When the reaction HCHO* → CH2* + O* on Ru(0001) precovered with 11.8 O per nm² (1.02 nm² cell) is calculated with harmonic transition-state theory on RPBE//rev-vdW-DF2 (remark: the barrier may be too high, as the path starts above the reactants' lowest state; the layer rearranges into a higher form than its reference, and a lower one may exist; the reactant is unbound in this method, so this means little), the log10(k1/s⁻¹), forward step, T = 200 °C is -1.2, the log10(k1/s⁻¹), forward step, T = 300 °C is 1.3 and the log10(k1/s⁻¹), forward step, T = 400 °C is 3.1.
When MoI4* → MoI3* + I* on the Si-terminated tetragonal MoSi2(112) surface with 6.5 CH3/nm² preadsorbed (1.24 nm² of surface per periodic cell) is calculated with harmonic transition-state theory on r2SCAN+rVV10//rev-vdW-DF2 (remark: the same calculation in rev-vdW-DF2 missed its lab check on clean surfaces' barriers; the surface itself rearranges; the layer has a lower arrangement that the search missed; the barrier may be far too high, as the path may not begin at the reactant's lowest pose; the layer rearranges into a higher form than its reference, and a lower one may exist; close to its periodic image, so may depend on the cell's size; may include a further rebuilding of the surface; getting through the layer probably has a higher barrier; may be too fast, as any rise to the separated fragments isn't counted), the log10(k1/s⁻¹), forward step, T = 200 °C is -1.3, the log10(k1/s⁻¹), forward step, T = 300 °C is 0.8 and the log10(k1/s⁻¹), forward step, T = 400 °C is 2.3.
When the reaction Ru(chd)(CO)3* → Ru(chd)(CO)2* + CO* on Al-terminated RuAl(100) precovered with 1.9 CH3CH(CH2)CH3 per nm² (1.61 nm² cell, chd: 1,3-cyclohexadiene) is calculated with harmonic transition-state theory on optB88-vdW//rev-vdW-DF2 (remark: the same calculation in rev-vdW-DF2 missed its lab check on clean surfaces' barriers; DFT didn't follow the whole path; may be too fast, as any rise to the separated fragments isn't counted), the log10(k1/s⁻¹), forward step, T = 200 °C is 8.2, the log10(k1/s⁻¹), forward step, T = 300 °C is 8.9 and the log10(k1/s⁻¹), forward step, T = 400 °C is 9.4.
When the reaction Ir(CH2CHCHCH2)(Cp)* → Ir(cyclo[CCHCHCHCH])(CH2CHCHCH2)* + H* on Ir(100) is calculated with harmonic transition-state theory on r2SCAN+rVV10//rev-vdW-DF2 (remark: the same calculation in rev-vdW-DF2 missed its lab check on barriers), the log10(k1/s⁻¹), forward step, T = 200 °C is 6.4, the log10(k1/s⁻¹), forward step, T = 300 °C is 7.6, the log10(k1/s⁻¹), forward step, T = 400 °C is 8.4 and the log10 of the probability of reaction per surface impingement from the gas at 300 °C is 0.0.
When the reaction AlH2(N(CH3)3)* → AlH(N(CH3)3)* + H* on Al/Cu-terminated θ-CuAl2(101) is calculated with harmonic transition-state theory on optB88-vdW//rev-vdW-DF2 (remark: the same calculation in rev-vdW-DF2 missed its lab check on barriers), the log10(k1/s⁻¹), forward step, T = 200 °C is 11.2, the log10(k1/s⁻¹), forward step, T = 300 °C is 11.5, the log10(k1/s⁻¹), forward step, T = 400 °C is 11.8 and the log10 of the reverse rate constant in s⁻¹ at 300 °C, per site at unit coverages is 10.2.
We ran harmonic transition-state theory on optB88-vdW//rev-vdW-DF2 on the reaction (CH3)2NNH2* → CH3N(CH2)NH2* + H* on Rh(111) precovered with 3.0 CH2CHCH2 per nm² (1.01 nm² cell) (remark: the same calculation in rev-vdW-DF2 missed its lab check on clean surfaces' barriers; the barrier may be too high, as the path starts above the reactants' lowest state; the layer rearranges into a higher form than its reference, and a lower one may exist; may be too fast, as any rise to the separated fragments isn't counted) and found that its log10(k1/s⁻¹), forward step, T = 200 °C is 3.2, its log10(k1/s⁻¹), forward step, T = 300 °C is 5.0 and its log10(k1/s⁻¹), forward step, T = 400 °C is 6.2.
We ran harmonic transition-state theory on optB88-vdW//rev-vdW-DF2 on the reaction CH3CH2OH* → CH3CH2O* + H* on Mo(110) precovered with 1.8 CH2CHCHCH2 per nm² (1.12 nm² cell) (remark: the same calculation in rev-vdW-DF2 missed its lab check on clean surfaces' barriers; the layer has a lower arrangement that the search missed) and found that its log10(k1/s⁻¹), forward step, T = 200 °C is 11.7, its log10(k1/s⁻¹), forward step, T = 300 °C is 12.0, its log10(k1/s⁻¹), forward step, T = 400 °C is 12.3 and its log10 of the reverse rate constant in s⁻¹ at 300 °C, per site at unit coverages is -3.5.
We ran harmonic transition-state theory on rev-vdW-DF2 on Al(N(CH3)2)2(ads) + ZrF4(ads) → Al(N(CH3)2)2F(ads) + ZrF3(ads) on Al-terminated D0₂₃-ZrAl3(110) (remark: this method missed its lab check on barriers) and found that its base-10 logarithm of the per-site forward rate constant in s⁻¹ at 200 °C and unit coverages is 4.1, its base-10 logarithm of the per-site forward rate constant in s⁻¹ at 300 °C and unit coverages is 5.7, its base-10 logarithm of the per-site forward rate constant in s⁻¹ at 400 °C and unit coverages is 6.8 and its log10 of the reverse rate constant in s⁻¹ at 300 °C, per site at unit coverages is 9.2.
When the reaction Al(CH3CH(CH2)CH3)(acac)* → Al(acac)* + CH3CH(CH2)CH3* on Al-terminated NiAl(100) (acac: acetylacetonate) is calculated with harmonic transition-state theory on RPBE//rev-vdW-DF2, the log10(k1/s⁻¹), forward step, T = 200 °C is -5.6, the log10(k1/s⁻¹), forward step, T = 300 °C is -2.4, the log10(k1/s⁻¹), forward step, T = 400 °C is -0.2 and the log10 of the reverse rate constant in s⁻¹ at 300 °C, per site at unit coverages is 1.5.
When the bond scission step SiHCl3* → SiCl3* + H* on the Ni/Si-terminated (111) facet of NiSi at an initial coverage of 6.9 Cl* per nm² (1.16 nm² of surface per periodic cell) is calculated with harmonic transition-state theory on RPBE//rev-vdW-DF2 (remark: the barrier may be too high, as the path starts above the reactants' lowest state; the layer rearranges into a higher form than its reference, and a lower one may exist; may be too fast, as any rise to the separated fragments isn't counted; the reactant is unbound in this method, so this means little), the log10(k1/s⁻¹), forward step, T = 200 °C is -8.7, the log10(k1/s⁻¹), forward step, T = 300 °C is -5.1 and the log10(k1/s⁻¹), forward step, T = 400 °C is -2.6.
We ran harmonic transition-state theory on r2SCAN+rVV10//rev-vdW-DF2 on the reaction Ti(N(CH3)2)2Cl2* → Ti(CH3NCH2)(N(CH3)2)Cl2* + H* on Si-terminated C54-TiSi2(111) precovered with 13.9 H per nm² (1.36 nm² of surface per periodic cell) (remark: the same calculation in rev-vdW-DF2 missed its lab check on clean surfaces' barriers; the surface itself rearranges; may include a further rebuilding of the surface; may be too fast, as any rise to the separated fragments isn't counted) and found that its log10(k1/s⁻¹), forward step, T = 200 °C is -1.5, its log10(k1/s⁻¹), forward step, T = 300 °C is 1.0, its log10(k1/s⁻¹), forward step, T = 400 °C is 2.7 and its log10 of the unblocked reaction probability per gas-surface encounter at 300 °C (no blocking by the layer) is -11.4.
We ran harmonic transition-state theory on RPBE//rev-vdW-DF2 on the SiH2Cl2* → SiH2Cl* + Cl* step on a RhSi(011) surface (MnP type, b < a < c) terminated by Si and precovered with 12.6 Si atoms per nm² (1.58 nm² of surface per periodic cell) (remark: the search may have missed a lower arrangement of the layer; the reactant is unbound in this method, so this means little) and found that its log10(k1/s⁻¹), forward step, T = 200 °C is 4.0, its log10(k1/s⁻¹), forward step, T = 300 °C is 5.4 and its log10(k1/s⁻¹), forward step, T = 400 °C is 6.4.
We ran harmonic transition-state theory on rev-vdW-DF2 on the elementary step SiCl2* → SiCl* + Cl* on the Si-terminated (110) surface of Mo3Si at a preadsorbed Si coverage of 14.8 nm⁻² (1.35 nm² of surface per periodic cell) (remark: this method missed its lab check on clean surfaces' barriers; an adsorbed state may be short-lived; the layer has a lower arrangement that the search missed) and found that its log10(k1/s⁻¹), forward step, T = 200 °C is 7.7, its log10(k1/s⁻¹), forward step, T = 300 °C is 8.5 and its log10(k1/s⁻¹), forward step, T = 400 °C is 9.1.
We ran harmonic transition-state theory on optB88-vdW//rev-vdW-DF2 on the reaction Co(acac)3* → Co(acac)2* + acac* on Co/Si-terminated CoSi(100) precovered with 2.6 CH3 per nm² (1.56 nm² cell, acac: acetylacetonate) (remark: the same calculation in rev-vdW-DF2 missed its lab check on clean surfaces' barriers; the surface itself rearranges; DFT didn't follow the whole path; an earlier saddle may be higher; may be too fast, as any rise to the separated fragments isn't counted) and found that its log10(k1/s⁻¹), forward step, T = 200 °C is 0.2, its log10(k1/s⁻¹), forward step, T = 300 °C is 2.3 and its log10(k1/s⁻¹), forward step, T = 400 °C is 3.8.
When the fragmentation of adsorbed Al(CH2CHCH2)Cl2 into AlCl2 and CH2CHCH2 adspecies on Al-terminated Ni2Al3(10-11) is calculated with harmonic transition-state theory on rev-vdW-DF2 (remark: this method missed its lab check on barriers), the log10(k1/s⁻¹), forward step, T = 200 °C is 8.1, the log10(k1/s⁻¹), forward step, T = 300 °C is 9.0, the log10(k1/s⁻¹), forward step, T = 400 °C is 9.6, the log10 of the reverse rate constant in s⁻¹ at 300 °C, per site at unit coverages is 6.3 and the log10 of the probability of reaction per surface impingement from the gas at 300 °C is 0.0.
When the reaction SiH2Cl2* → SiHCl2* + H* on Ni-terminated δ-Ni2Si(100) (axes b < a < c) precovered with 5.7 CO per nm² (1.05 nm² cell) is calculated with harmonic transition-state theory on optB88-vdW//rev-vdW-DF2 (remark: the same calculation in rev-vdW-DF2 missed its lab check on clean surfaces' barriers; the layer rearranges into a higher form than its reference, and a lower one may exist; an adsorbed state may be short-lived), the log10(k1/s⁻¹), forward step, T = 200 °C is 12.8, the log10(k1/s⁻¹), forward step, T = 300 °C is 12.9 and the log10(k1/s⁻¹), forward step, T = 400 °C is 13.0.
We ran harmonic transition-state theory on RPBE//rev-vdW-DF2 on the reaction cyclo[CH(Si)CHCHCHCH]* → (Cp)* + Si* on Co/Si-terminated CoSi2(110) and found that its log10(k1/s⁻¹), forward step, T = 200 °C is 3.4, its log10(k1/s⁻¹), forward step, T = 300 °C is 5.0, its log10(k1/s⁻¹), forward step, T = 400 °C is 6.2 and its log10 of the reverse rate constant in s⁻¹ at 300 °C, per site at unit coverages is 9.9.
We ran harmonic transition-state theory on r2SCAN+rVV10//rev-vdW-DF2 on loss of the cyclo-CCHCHCHCH ligand from Ni(cyclo-CCHCHCHCH)(CH2CHCH2)* to the Ni(111) surface, leaving Ni(CH2CHCH2)* (remark: the same calculation in rev-vdW-DF2 missed its lab check on barriers; an adsorbate's ring lies on the surface, and has nearly left its metal; no saddle, and the path may rise further) and found that its log10(k1/s⁻¹), forward step, T = 200 °C is 3.0, its log10(k1/s⁻¹), forward step, T = 300 °C is 5.0 and its log10(k1/s⁻¹), forward step, T = 400 °C is 6.4.
When the elementary step CHCCHCHCHO* + * → CHCCHCHCO* + H* on Pt(111) is calculated with harmonic transition-state theory on optB88-vdW//rev-vdW-DF2 (remark: the same calculation in rev-vdW-DF2 missed its lab check on barriers), the log10(k1/s⁻¹), forward step, T = 200 °C is 9.2, the log10(k1/s⁻¹), forward step, T = 300 °C is 9.9, the log10(k1/s⁻¹), forward step, T = 400 °C is 10.5, the log10 of the reverse rate constant in s⁻¹ at 300 °C, per site at unit coverages is 3.3 and the log10 of the probability of reaction per surface impingement from the gas at 300 °C is 0.0.
We ran harmonic transition-state theory on rev-vdW-DF2 on Al(C2H5)I(ads) → Al(C2H5)(ads) + I(ads) on Al/Cu-terminated η2-CuAl(001) in the b < c < a axis setting (remark: this method missed its lab check on barriers; the saddle has no imaginary mode on a rigid slab) and found that its log10(k1/s⁻¹), forward step, T = 200 °C is 10.0, its log10(k1/s⁻¹), forward step, T = 300 °C is 10.4, its log10(k1/s⁻¹), forward step, T = 400 °C is 10.7 and its log10 of the reverse rate constant in s⁻¹ at 300 °C, per site at unit coverages is 9.8.
When the reaction Ti(HCl)CpNCl* → TiCpNCl* + HCl* on N/Ti-terminated TiN(100) is calculated with harmonic transition-state theory on rev-vdW-DF2 (remark: this method missed its lab check on barriers; no saddle was found on the path; a reactant or product has no intact minimum), the log10(k1/s⁻¹), forward step, T = 200 °C is 11.3, the log10(k1/s⁻¹), forward step, T = 300 °C is 11.8 and the log10(k1/s⁻¹), forward step, T = 400 °C is 12.2.
We ran harmonic transition-state theory on RPBE//rev-vdW-DF2 on the reaction HfH(cyclo[CCHCHCHCH])* → HfH* + cyclo[CCHCHCHCH]* on Hf/N-terminated HfN(100) (remark: DFT didn't follow the whole path) and found that its log10(k1/s⁻¹), forward step, T = 200 °C is -14.8, its log10(k1/s⁻¹), forward step, T = 300 °C is -10.0, its log10(k1/s⁻¹), forward step, T = 400 °C is -6.6 and its log10 of the reverse rate constant in s⁻¹ at 300 °C, per site at unit coverages is 7.4.
We ran harmonic transition-state theory on optB88-vdW//rev-vdW-DF2 on the reaction cyclo[CH(SiI2)CHCHCHCH]* → cyclo[CH(SiI)CHCHCHCH]* + I* on Sc/Si-terminated ScSi(010) (axes c < a < b) (remark: the same calculation in rev-vdW-DF2 missed its lab check on barriers; only an estimate, as no saddle converged) and found that its log10(k1/s⁻¹), forward step, T = 200 °C is 11.7, its log10(k1/s⁻¹), forward step, T = 300 °C is 11.9, its log10(k1/s⁻¹), forward step, T = 400 °C is 12.1 and its log10 of the reverse rate constant in s⁻¹ at 300 °C, per site at unit coverages is 6.0.
We ran harmonic transition-state theory on rev-vdW-DF2 on the elementary step CH3N(CH3)CH(O)CHN(CH3)CH3* + * → CH3N(CH2)CHCH(O)N(CH3)CH3* + H* on Co(0001) (remark: this method missed its lab check on barriers) and found that its log10(k1/s⁻¹), forward step, T = 200 °C is 6.2, its log10(k1/s⁻¹), forward step, T = 300 °C is 7.3, its log10(k1/s⁻¹), forward step, T = 400 °C is 8.2 and its log10 of the reverse rate constant in s⁻¹ at 300 °C, per site at unit coverages is 4.3.
We ran harmonic transition-state theory on RPBE//rev-vdW-DF2 on the reaction Ti(C6H6)* → Ti* + C6H6* on Si/Ti-terminated Ti5Si3(0001) (remark: the program warned about an electronic state) and found that its log10(k1/s⁻¹), forward step, T = 200 °C is 1.6, its log10(k1/s⁻¹), forward step, T = 300 °C is 3.6, its log10(k1/s⁻¹), forward step, T = 400 °C is 5.0 and its log10 of the reverse rate constant in s⁻¹ at 300 °C, per site at unit coverages is 7.7.